Rh Σ19(331) GB with co-segregated H (interstitial site 2) and Cl (large-volume substitutional site) | PET-MAD (a learned potential, grain ang: 16, relaxed ang: 12) | mean segregation energy ΔE_seg per point defect: -1.14 eV | excess volume: 1.34 Å
a Σ7(123) grain boundary in W with H in hole 1 | LDA (VASP, on a learned potential's structure) | mean segregation energy ΔE_seg per point defect: -1.01 eV
(10-12) Ru GB with S solute in interstitial void 1 | PET-MAD (a learned potential) | mean segregation energy ΔE_seg per point defect: -0.597 eV | grain boundary energy (GBE): 0.182 J m-2 | excess volume: 0.847 Å
second configuration of the Mo Σ7(123) GB with C segregated to interstitial site 2 | PET-MAD (a learned potential) | mean segregation energy ΔE_seg per point defect: -1.49 eV | excess volume: 0.294 Å